amorphous Ta2O5 with 4.7 OH per nm², carrying the product of O-H* + Mo(NtBu)2(NMe2)2 → O-Mo(NtBu)2(NMe2)* + HNMe2, H2 adsorbed, 1.27 nm² cell by transition-state theory on ωB97M-V//r2SCAN+rVV10 (remark: not checked against measurements; one patch of a glass that a learned potential made; the reference surface relaxed to a lower form; the slab has a lower form) => log10 of the rate constant of molecular desorption in s⁻¹ (150 °C) 12.9, log10 of the rate constant of molecular desorption in s⁻¹ (250 °C) 12.9, log10 of the rate constant of molecular desorption in s⁻¹ (350 °C) 12.9, log10 of the rate constant of molecular desorption in s⁻¹ (450 °C) 12.8
pristine TiN(100), Mo(CO)6 adsorbed on a full inhibitor layer of pyridine (bound by pyridine → C5H4N* + ½ H2; 4.5 per nm²), 1.78 nm² supercell by transition-state theory on r2SCAN+rVV10 (remark: not checked against measurements; its electronic state is in doubt; with estimated vibrations) => log10 of the rate constant of molecular desorption in s⁻¹ (150 °C) 12.4
amorphous MoO$_3$ with 4.1 × 10¹⁴ OH/cm² (model of Mo native oxide), H2 adsorbed on a full inhibitor layer of acetic acid (bound by AcOH + OH* → C2H3O2* + H2O; 4.1 per nm²), 1.46 nm² supercell by transition-state theory on optB88-vdW//r2SCAN+rVV10 (remark: r2SCAN+rVV10 missed its lab check on layers' densities and losses; one patch of a glass that a learned potential made; the reference surface relaxed to a lower form) => log10 of the rate constant of molecular desorption in s⁻¹ (150 °C) 12.7, log10 of the rate constant of molecular desorption in s⁻¹ (250 °C) 12.7, log10 of the rate constant of molecular desorption in s⁻¹ (350 °C) 12.7, log10 of the rate constant of molecular desorption in s⁻¹ (450 °C) 12.6
bare (110) face of tungsten, isopropoxodimethylaluminium adsorbed on a full inhibitor layer of butanethiol (bound by BuSH → C4H9S* + ½ H2; 6.1 per nm²), less one molecule per cell,, 1.48 nm² supercell by transition-state theory on optB88-vdW//r2SCAN+rVV10 (remark: not checked against measurements; the reference layer relaxed to a lower form; with estimated vibrations) => log10 of the rate constant of molecular desorption in s⁻¹ (150 °C) 10.0, log10 of the rate constant of molecular desorption in s⁻¹ (250 °C) 11.4, log10 of the rate constant of molecular desorption in s⁻¹ (350 °C) 12.4
a-SiO$_2$ with 4.1 F/nm², methoxo(methyl)bis(methylcyclopentadienyl)hafnium adsorbed, 1.45 nm² supercell by transition-state theory on r2SCAN+rVV10 (remark: not checked against measurements; one patch of a glass that a learned potential made; the adsorbed molecule has a nearly broken bond; the slab has a lower form) => log10 of the rate constant of molecular desorption in s⁻¹ (150 °C) 12.2
clean C54-TiSi$_2$(001) surface, H2O adsorbed on a full inhibitor layer of acetylacetone (enol) (bound by Hacac → C5H7O2* + H*; 2.6 per nm²), 1.57 nm² supercell by transition-state theory on rev-vdW-DF2//r2SCAN+rVV10 (remark: r2SCAN+rVV10 missed its lab check on layers' densities and losses; includes a rearrangement of the surface; the slab has a lower form) => log10 of the rate constant of molecular desorption in s⁻¹ (150 °C) 12.2
bare (111) face of copper, Co(CO)3(NO) adsorbed on a full inhibitor layer of butanethiol (bound by BuSH → C4H9S* + ½ H2; 6.1 per nm²), 1.48 nm² supercell by transition-state theory on optB88-vdW//r2SCAN+rVV10 (remark: not checked against measurements; with estimated vibrations) => log10 of the rate constant of molecular desorption in s⁻¹ (150 °C) 12.8
bare (0001) face of ruthenium, triethylaluminium adsorbed on a full inhibitor layer of butanethiol (bound by BuSH → C4H9S* + ½ H2; 5.7 per nm²), less one molecule per cell,, 1.57 nm² supercell by transition-state theory on r2SCAN+rVV10 (remark: not checked against measurements; with estimated vibrations) => log10 of the rate constant of molecular desorption in s⁻¹ (150 °C) 12.1
pristine NiAl(110), tetrakis(dimethylamido)hafnium adsorbed on a full inhibitor layer of butanethiol (bound by BuSH → C4H9S* + ½ H2; 6.5 per nm²), 0.92 nm² supercell by transition-state theory on optB88-vdW//r2SCAN+rVV10 (remark: not checked against measurements; crowded by its periodic images; with estimated vibrations) => log10 of the rate constant of molecular desorption in s⁻¹ (150 °C) 10.1, log10 of the rate constant of molecular desorption in s⁻¹ (250 °C) 11.8, log10 of the rate constant of molecular desorption in s⁻¹ (350 °C) 13.0
hydroxylated hexagonal La$_2$O$_3$(0001) (10.0 OH/nm²), tetrakis(dimethylamido)hafnium adsorbed on a full inhibitor layer of butanethiol (bound by BuSH + OH* → C4H9S* + H2O; 5.8 per nm²), less one molecule per cell,, 1.20 nm² supercell by transition-state theory on HSE06-D3(BJ)//r2SCAN+rVV10 (remark: not checked against measurements; the slab has a lower form; the surface has many forms, and lower ones may exist; with estimated vibrations) => log10 of the rate constant of molecular desorption in s⁻¹ (150 °C) 11.6, log10 of the rate constant of molecular desorption in s⁻¹ (250 °C) 13.0
a-Al$_2$O$_3$ with an OH site density of 7.2 sites/nm², H2O adsorbed on a full inhibitor layer of butylphosphonic acid (bound by BuPO3H2 + OH* → PC4H10O3* + H2O; 5.4 per nm²), 1.11 nm² supercell by transition-state theory on optB88-vdW//r2SCAN+rVV10 (remark: r2SCAN+rVV10 missed its lab check on layers' densities and losses; one patch of a glass that a learned potential made; the reference surface relaxed to a lower form; the slab has a lower form) => log10 of the rate constant of molecular desorption in s⁻¹ (150 °C) 12.8
Cu$_2$O(100) with 5.6 μ-OH per square nanometre (modelling native copper oxide) carrying the O-MoF$_5$* from O-H* + MoF$_6$ → O-MoF$_5$* + HF, H2 adsorbed, 1.43 nm² supercell by transition-state theory on optB88-vdW//r2SCAN+rVV10 (remark: not checked against measurements; the precursor's own reaction is doubtful) => log10 of the rate constant of molecular desorption in s⁻¹ (150 °C) 12.8, log10 of the rate constant of molecular desorption in s⁻¹ (250 °C) 12.7, log10 of the rate constant of molecular desorption in s⁻¹ (350 °C) 12.7, log10 of the rate constant of molecular desorption in s⁻¹ (450 °C) 12.7
4H-SiC(0001), with one H on each top Si atom, RuO4 adsorbed, 0.98 nm² cell by transition-state theory on r2SCAN+rVV10 (remark: not checked against measurements; on the hexagonally stacked one of this polytype's two terraces) => log10 of the rate constant of molecular desorption in s⁻¹ (150 °C) 12.8
model ruthenium native oxide, disordered RuO$_2$ on Ru(0001), OH density 3.8 per nm², tetrakis(dimethylamido)hafnium adsorbed on a full inhibitor layer of butanethiol (bound by BuSH + OH* → C4H9S* + H2O; 3.8 per nm²), 1.57 nm² supercell by transition-state theory on rev-vdW-DF2//r2SCAN+rVV10 (remark: not checked against measurements; its electronic state is in doubt; one patch of a glass that a learned potential made; with estimated vibrations) => log10 of the rate constant of molecular desorption in s⁻¹ (150 °C) 11.7
β-Si$_3$N$_4$(0001) (surface coverage per nm²: 6.0 Cl, 6.0 NH), tricarbonyl(2,3-dimethylbutadiene)ruthenium adsorbed, 1.50 nm² supercell by transition-state theory on HSE06-D3(BJ)//r2SCAN+rVV10 (remark: not checked against measurements) => log10 of the rate constant of molecular desorption in s⁻¹ (150 °C) 12.8
bare (110) face of molybdenum, tris(tert-butoxy)(hydroxy)silane adsorbed on a full inhibitor layer of butanethiol (bound by BuSH → C4H9S* + ½ H2; 5.9 per nm²), less one molecule per cell,, 1.54 nm² supercell by transition-state theory on optB88-vdW//r2SCAN+rVV10 (remark: not checked against measurements; with estimated vibrations) => log10 of the rate constant of molecular desorption in s⁻¹ (150 °C) 8.6, log10 of the rate constant of molecular desorption in s⁻¹ (250 °C) 10.7, log10 of the rate constant of molecular desorption in s⁻¹ (350 °C) 12.2
hydroxylated monoclinic HfO2(-111), with 2.3 terminal OH and 2.3 bridging OH per nm², bis(ethylcyclopentadienyl)ruthenium adsorbed on a full inhibitor layer of (dimethylamino)trimethylsilane (bound by SiMe3(NMe2) + H* → SiC3H9* + C2H7N; 3.1 per nm²), 1.31 nm² cell by transition-state theory on HSE06-D3(BJ)//r2SCAN+rVV10 (remark: not checked against measurements; crowded by its periodic images; with estimated vibrations) => log10 of the rate constant of molecular desorption in s⁻¹ (150 °C) 10.8, log10 of the rate constant of molecular desorption in s⁻¹ (250 °C) 12.3
Si(100)-(2×1), with one H on each dimer atom, carrying the product of Si-H* + MoCp2H2 → Si-MoH2(C5H5)* + CpH, H2 adsorbed, 1.18 nm² supercell by transition-state theory on HSE06-D3(BJ)//r2SCAN+rVV10 (remark: not checked against measurements; the precursor's own reaction is doubtful) => log10 of the rate constant of molecular desorption in s⁻¹ (150 °C) 11.5, log10 of the rate constant of molecular desorption in s⁻¹ (250 °C) 11.5, log10 of the rate constant of molecular desorption in s⁻¹ (350 °C) 11.4, log10 of the rate constant of molecular desorption in s⁻¹ (450 °C) 11.3
hydroxylated rutile SnO2(110), with 4.7 terminal OH and 4.7 bridging OH per nm², bis(ethylcyclopentadienyl)ruthenium adsorbed on a full inhibitor layer of (dimethylamino)trimethylsilane (bound by SiMe3(NMe2) + H* → SiC3H9* + C2H7N; 2.3 per nm²), 1.29 nm² cell by transition-state theory on optB88-vdW//r2SCAN+rVV10 (remark: not checked against measurements; sensitive to the slab's thickness; with estimated vibrations) => log10 of the rate constant of molecular desorption in s⁻¹ (150 °C) 11.4, log10 of the rate constant of molecular desorption in s⁻¹ (250 °C) 12.7
amorphous WO3 with 4.1 OH per nm² (a model of tungsten's native oxide), tetrakis(dimethylamido)hafnium adsorbed on a full inhibitor layer of 3-hexyne (bound by hexyne + H* → C6H11*; 2.7 per nm²), 1.46 nm² cell by transition-state theory on HSE06-D3(BJ)//r2SCAN+rVV10 (remark: not checked against measurements; a structure isn't fully relaxed; one patch of a glass that a learned potential made; with estimated vibrations) => log10 of the rate constant of molecular desorption in s⁻¹ (150 °C) 12.0